Simulation summary

PBE+D3(BJ) gives ordered Hf<sub>0.2</sub>Ti<sub>0.8</sub>Se<sub>2</sub> in P-3m1, No. 164 (biaxially strained by +0.8% in the (0001) plane) a strain along the (0001) plane normal of -0.375 %. rev-vdW-DF2 gives Ge2Sb4Se3Te5 in R3m (+2.25% biaxial strain in the (0001) plane) a strain along the (0001) plane normal of -2.427 %. GGA-PBEsol gives ScMn<sub>2</sub>Sb<sub>2</sub> in P-3m1, No. 164 (biaxially strained by +1.2% in the (0001) plane) a strain along the (0001) plane normal of -1.221 %. GGA-PBEsol predicts that Bi<sub>2</sub>RuFeO<sub>6</sub> in R3, No. 146 (biaxially strained by +3% in the (0001) plane) has a strain along the (0001) plane normal of -4.824 %. GGA-PBE predicts that Ti<sub>3</sub>Pt<sub>3</sub>Ge<sub>2</sub>Si in P3m1, No. 156 (biaxially strained by -1% in the (0001) plane) has a strain along the (0001) plane normal of 0.771 %. GGA-PBEsol predicts that TiSi2C3 in P3m1 (-3% biaxial strain in the (0001) plane) has a strain along the (0001) plane normal of 1.430 %. rev-vdW-DF2 gives AgAuB₂C₂ in P3̄m1 (-3% biaxial strain in the (0001) plane) a strain along the (0001) plane normal of 2.473 %. GGA-PBEsol predicts that YFe<sub>3</sub> in R-3m, No. 166 (biaxially strained by +1% in the (0001) plane) has a strain along the (0001) plane normal of -0.678 %. r²SCAN gives 51R-SiC in R3m (+0.5% biaxial strain in the (0001) plane) a strain along the (0001) plane normal of -0.083 %. GGA-PBEsol gives AgBiO3 in R-3 (-0.8% biaxial strain in the (0001) plane) a strain along the (0001) plane normal of 1.399 %. LDA predicts that AsRuO3 in R3m (+1.6% biaxial strain in the (0001) plane) has a strain along the (0001) plane normal of -2.505 %. GGA-PBE gives hexagonal MnNiGe (biaxially strained by -3% in the (0001) plane) a strain along the (0001) plane normal of 1.832 %. r²SCAN predicts that VNbCN in P3m1, No. 156 (biaxially strained by -3% in the (0001) plane) has a strain along the (0001) plane normal of 1.477 %. GGA-PBEsol predicts that anti-CdCl2-type cesium oxide in R-3m, No. 166 (biaxially strained by -1% in the (0001) plane) has a strain along the (0001) plane normal of 1.168 %. LDA gives Sr<sub>3</sub>CdIrO<sub>6</sub> in R-3c, No. 167 (biaxially strained by -1.6% in the (0001) plane) a strain along the (0001) plane normal of 1.096 %. rev-vdW-DF2 gives ordered MoS<sub>1.25</sub>Se<sub>0.25</sub>Te<sub>0.5</sub> in P3m1, No. 156 (biaxially strained by -1.5% in the (0001) plane) a strain along the (0001) plane normal of 0.659 %.